DFT results

Within DD-RSH-CAM, vanadium on the Sb site in antimonselite (antimony selenide) (on the 4c site with 5 Se neighbours at a mean 2.84 Å) is found to have a shortest V–Se bond length, q = 0 of 2.42 Å, a Δr(V) from the lattice site, q = 0 of 0.44 Å, a shortest V–Se bond length, q = -1 of 2.60 Å and a Δr(V) from the lattice site, q = -1 of 0.23 Å.